Calculated properties

GeSiCSn (space group P3m1) was studied in WC (remark: doubtful: it includes the strain energy of another functional's geometry), where its enthalpy of formation equals 0.51 eV per atom.